crystal & space group & functional & theoretical band gap [eV] \\
\hline
SbTeSe3 & P21/m & HSE06 & 0.0 \\